[DFT (r2SCAN)] amorphous In-Ga-Zn oxide (In:Ga:Zn = 4:1:1), In atom (with a share of the trapped electrons; neighbours O at 2.05, 2.18 and 2.24 Å; nearest metal In at 2.69 Å; 2.12 Å from the defect) at an O vacancy holding one H (charge -1; as H on metal; the missing O was bonded to 4 In; nearest metals In at 1.8 Å, In at 2.1 Å, In at 2.5 Å, In at 2.5 Å and Ga at 3.4 Å) (remark: not checked against measurements; a learned potential made the glass; it may ionize in a larger cell; metals trap two of the electrons, and in HSE06 such forms are almost never as stable as charge +1; without the cell's charged background, about 0.2 eV higher per unit of positive charge; with the core hole its sign may differ): initial-state In 1s binding-energy shift (relative to its element's mean in the defect-free film) = 0.33 eV, initial-state In 1s binding-energy shift (relative to the same atom without the defect) = 0.13 eV
[DFT (r2SCAN)] non-crystalline In-Ga oxide of metal composition In:Ga = 1:2, In atom (bonded to 5 O; 2.89 Å from the defect) at an O vacancy holding one H (charge -1; as H on metal; the missing O was bonded to 1 In and 2 Ga; nearest metals Ga at 1.7 Å, Ga at 1.9 Å, In at 2.2 Å, In at 3.2 Å and Ga at 3.5 Å) (remark: not checked against measurements; a learned potential made the glass; the structure isn't a minimum in HSE06; metals trap two of the electrons, and in HSE06 such forms are almost never as stable as charge +1; without the cell's charged background, about 0.2 eV higher per unit of positive charge; with the core hole its sign may differ): initial-state In 1s binding-energy shift (relative to its element's mean in the defect-free film) = 0.27 eV, initial-state In 1s binding-energy shift (relative to the same atom without the defect) = -0.01 eV
[DFT (r2SCAN)] amorphous In-Ga-Zn oxide (In:Ga:Zn = 3:1:1), In atom (bonded to 5 O; to 6 O without the defect; 2.63 Å from the defect) at an O vacancy holding two H (charge +2; as one H on metal and a hydroxyl; the missing O was bonded to 4 In; nearest metals In at 2.1 Å, In at 2.5 Å, In at 2.6 Å, In at 3.1 Å and In at 3.7 Å) (remark: not checked against measurements; a learned potential made the glass; without the cell's charged background, about 0.2 eV higher per unit of positive charge; with the core hole its sign may differ): initial-state In 1s binding-energy shift (relative to its element's mean in the defect-free film) = 0.39 eV, initial-state In 1s binding-energy shift (relative to the same atom without the defect) = 0.45 eV
[DFT (r2SCAN)] non-crystalline In-Ga oxide of metal composition In:Ga = 3:1, In atom (bonded to 6 O; 3.27 Å from the defect) at interstitial H (charge -1; as H on metal; nearest metals In at 1.9 Å, In at 2.0 Å, Ga at 2.7 Å, In at 3.2 Å and In at 3.2 Å) (remark: not checked against measurements; a learned potential made the glass; usually not the lowest form at this charge; includes a lasting rearrangement of the glass; without the cell's charged background, about 0.2 eV higher per unit of positive charge; with the core hole its sign may differ): initial-state In 1s binding-energy shift (relative to its element's mean in the defect-free film) = 0.41 eV, initial-state In 1s binding-energy shift (relative to the same atom without the defect) = 0.06 eV
[DFT (r2SCAN)] amorphous In-Ga-Zn oxide (In:Ga:Zn = 1:1:2), In atom (bonded to 5 O; 3.02 Å from the defect) at interstitial H (charge +1; as a hydroxyl; nearest metals Zn at 2.4 Å, In at 2.6 Å, In at 2.7 Å, Zn at 2.9 Å and Zn at 3.0 Å) (remark: not checked against measurements; a learned potential made the glass; without the cell's charged background, about 0.2 eV higher per unit of positive charge; with the core hole its sign may differ): initial-state In 1s binding-energy shift (relative to its element's mean in the defect-free film) = 0.16 eV, initial-state In 1s binding-energy shift (relative to the same atom without the defect) = 0.11 eV
[DFT (r2SCAN)] non-crystalline In-Zn oxide of metal composition In:Zn = 5:1, In atom (bonded to 6 O; 2.81 Å from the defect) at interstitial H (charge +1; as a hydroxyl; nearest metals In at 2.6 Å, In at 2.7 Å, In at 2.7 Å, In at 2.8 Å and In at 2.8 Å) (remark: not checked against measurements; a learned potential made the glass; without the cell's charged background, about 0.2 eV higher per unit of positive charge; with the core hole its sign may differ): initial-state In 1s binding-energy shift (relative to its element's mean in the defect-free film) = -0.54 eV, initial-state In 1s binding-energy shift (relative to the same atom without the defect) = -0.19 eV
[DFT (r2SCAN)] amorphous In2O3, In atom (bonded to 6 O; 2.61 Å from the defect) at interstitial H (charge -1; as a hydroxyl; nearest metals In at 2.6 Å, In at 2.7 Å, In at 2.7 Å, In at 2.8 Å and In at 2.9 Å) (remark: not checked against measurements; a learned potential made the glass; it may ionize in a larger cell; metals trap two of the electrons, and in HSE06 such forms are almost never as stable as charge +1; includes a lasting rearrangement of the glass; without the cell's charged background, about 0.2 eV higher per unit of positive charge; with the core hole its sign may differ): initial-state In 1s binding-energy shift (relative to its element's mean in the defect-free film) = -0.47 eV, initial-state In 1s binding-energy shift (relative to the same atom without the defect) = -0.44 eV
[DFT (r2SCAN)] amorphous In-Ga-Zn-O (In:Ga:Zn = 2:1:1), In atom (bonded to 6 O; 3.07 Å from the defect) at interstitial H (charge -1; as H on metal; nearest metals Ga at 1.6 Å, In at 2.6 Å, Ga at 2.7 Å, Zn at 2.7 Å and Ga at 2.8 Å) (remark: not checked against measurements; a learned potential made the glass; usually not the lowest form at this charge; without the cell's charged background, about 0.2 eV higher per unit of positive charge; with the core hole its sign may differ): initial-state In 1s binding-energy shift (relative to its element's mean in the defect-free film) = -0.20 eV, initial-state In 1s binding-energy shift (relative to the same atom without the defect) = 0.08 eV